bare (10-10) face of GaN, C atom (bonded to 2 H, C and Al; one of 2 alike) of intact adsorbed AlEt3, coverage 1.01 per nm² by r2SCAN ΔSCF on r2SCAN+rVV10 geometries (remark: its lab check passed, but had no case like this; at best metastable, as a reacted form is lower) -> BE(C 1s) relative to E_vac of the surface prior to adsorption (single-line experimental calibration) 288.54 eV
interstitial O in amorphous Ga-Zn oxide (Ga:Zn = 1:1), mean over sites by r²SCAN (remark: a learned potential made the glass; not checked against measurements; a lower hop is often missed) -> lowest single-hop barrier (charge -2, the spare oxide ion moves on) 0.81 eV